formula, system, method, remark, Si 2p3/2 XPS binding energy referred to the vacuum level of the surface before adsorption and calibrated to a single measured peak [eV], Si 2p3/2 core-level shift with respect to the substrate line [eV]
"F/Si(100)-(2×1) (1 ML, one F per dimer atom)", "surface Si atom (bonded to 3 Si, and to Cl of the adsorbate; 1.5 Å below the adsorbate-free surface's top heavy atom) beside reacted BCl3 (split into BCl2F (with F from the slab, with no bond to the surface) and Cl (on Si)), adsorption density 0.85 nm⁻²", HSE06 ΔSCF on r²SCAN+rVV10 geometries, "its lab check passed, but had no case like this; other products may be lower", 106.58, 0.86